TiAu₄ (I4/m), aluminum dopant on a gold site (Al_Au), 25% Al substitution; DFT (LDA) (remark: doubtful: the average over energy may be far from the value at the Fermi level itself, and can even change the other way); DOS near EF (about ±0.4 eV) 0.645 states/eV per atom
Cr₂₃C₆ (Fm-3m), lead dopant on a chromium site (Pb_Cr) (4-fold site), 1 in every 23 substituted; DFT-r2SCAN; DOS near EF (about ±0.4 eV) 0.837 states/eV per atom
CaSi3 (I4/mmm), Sc substituting for Ca (17-fold site), 1 in 16; AM05; DOS near EF (about ±0.4 eV) 0.348 states/eV per atom
LaPt2Ga (Pnma), Al substituting for Pt (5-fold site), 1 in 16; BEEF-vdW; DOS near EF (about ±0.4 eV) 0.556 states/eV per atom
Co₃Cu₂NiAl₆ (Pm); SG4 (remark: doubtful); DOS near EF (about ±0.4 eV) 0.489 states/eV per atom
MnFe₉Co₂ (P4/mmm), molybdenum dopant on an iron site (Mo_Fe) (site 4 of 4), 1 in every 18 substituted; DFT-r2SCAN (remark: doubtful); DOS near EF (about ±0.4 eV) 0.574 states/eV per atom; spin polarization ratio near the Fermi energy -14.49 %; M_tot per cell 53.48 Bohr magnetons; maximum local spin moment 2.733 Bohr magnetons
Hf3NbV8 (Cm), neutral Hf vacancy (next to 3 Hf, 1 Nb and 12 V), 36-atom cell; DFT-HSE06; DOS near EF (about ±0.4 eV) 0.987 states/eV per atom
Sn₃GeSi₁₀ (Cm), bismuth dopant on a silicon site (Bi_Si) (site 9 of 10), 1 in every 50 substituted; DFT-HSE06; DOS near EF (about ±0.4 eV) 0.102 states/eV per atom